Computed values

According to SevenNet-0 (machine-learned potential), ScNi$_4$Ga in No. 216 has a bulk modulus of 162 GPa.
At the r²SCAN level, Hg3Al3S3I2Br in P31m shows a bulk modulus of 19 GPa.
At the optB88-vdW level, Li$_2$CdGeBr$_6$ in No. 146 shows a bulk modulus of 28 GPa.
According to GGA-PBEsol, In$_3$Ga$_3$Sb$_2$AsP$_3$ in No. 8 has a bulk modulus of 60 GPa.
At the GGA-PBEsol level, Ti$_2$NbBi in No. 123 shows a bulk modulus of 128 GPa.
At the GGA-PBEsol level, VPSe in No. 71 shows a bulk modulus of 137 GPa.
According to GGA-PBEsol, CdZn$_2$S$_2$Te in No. 44 has a bulk modulus of 62 GPa.
At the HSE level, LuAl in Pm-3m shows a bulk modulus of 67 GPa.
According to SevenNet-0+D3(BJ) (machine-learned potential), BiSbSTe$_2$ in No. 12 has a bulk modulus of 37 GPa.
According to MACE-MPA-0 (machine-learned potential), ordered In$_{0.75}$Ga$_{0.25}$As$_{0.75}$Sb$_{0.25}$ in No. 160 has a bulk modulus of 50 GPa.
According to GGA-PBEsol, TaMo$_2$SiC$_4$ in No. 156 has a bulk modulus of 219 GPa.
At the GGA-PBEsol level, MgIn$_2$GeN$_4$ in No. 121 shows a bulk modulus of 143 GPa.
According to GGA-PBEsol, YGa2Si2 in P-3m1 has a bulk modulus of 81 GPa.
According to GGA-PBEsol, Ag$_2$In$_2$GeO$_6$ in No. 12 has a bulk modulus of 93 GPa.
According to GGA-PBEsol, MgNb$_2$Ir$_3$ in No. 123 has a bulk modulus of 208 GPa.
At the MACE-MPA-0 (machine-learned potential) level, MgRh$_3$B in No. 221 shows a bulk modulus of 170 GPa.